crystal & space group & system & theory & cubic forces at classical thermal displacements percent of harmonic & four phonon percent of heat carrying phonons scattering & tunnelling percent of conductivity \\
\hline
PdNi$_3$Ca$_3$O$_8$ & R$\bar{3}$m, No. 166 & evaluated at temperature T = 300 K & r2SCAN+U & 15 & 4 & 5 \\
La$_2$TeF$_4$ & R$\bar{3}$m, No. 166 & evaluated at temperature T = 600 K & r²SCAN & 23 & 15 & 24 \\
VTiCrSe$_4$ & Cm, No. 8 & evaluated at temperature T = 600 K & r²SCAN & 25 & 7 & 6 \\
GaCo$_2$Nb$_2$Sb & I$\bar{4}$2d, No. 122 & evaluated at temperature T = 600 K & r²SCAN & 16 & 7 & 5 \\
Ba2MgBiAs & Cmc21 & at 600 K & r2SCAN+rVV10 & 26 & 11 & 9 \\
digallium pentatelluride (Ga$_2$Te$_5$) & Cmc2$_1$, No. 36 & evaluated at temperature T = 600 K & r2SCAN+rVV10 & 26 & 17 & 8 \\
BaB$_2$S$_6$ & Cmce, No. 64 & evaluated at temperature T = 300 K & r²SCAN & 16 & 12 & 9 \\
Li2TeO4 & P4122 & at 600 K & r²SCAN & 21 & 11 & 30 \\
Cd$_2$SrCs$_2$Te$_4$ & C2/m, No. 12 & evaluated at temperature T = 300 K & r2SCAN+rVV10 & 26 & 11 & 8 \\
SnCsS$_3$ & P$\bar{1}$, No. 2 & evaluated at temperature T = 300 K & r2SCAN+rVV10 & 19 & 15 & 11 \\
Au$_2$BaSiSe$_4$ & I222, No. 23 & evaluated at temperature T = 600 K & r2SCAN+rVV10 & 29 & 24 & 21 \\
Hf2(CN2)N2 & P-3m1 & at 300 K & r²SCAN & 14 & 24 & 6 \\